Calculated properties

B2C2Ca (I4/mcm) by hybrid DFT (HSE06) => calculated min. direct gap 1.66 eV, calculated density 2.70 g/cc, energy relative to competing phases -61 meV atom⁻¹
corundum-type In2O3 (R-3c) by hybrid DFT (HSE06) => calculated min. direct gap 2.74 eV, calculated Eg^SOC 2.73 eV [experiment: optical gap 3.7 eV (corundum (α)); In2O3 (cubic, Ia-3): band gap 2.8 eV]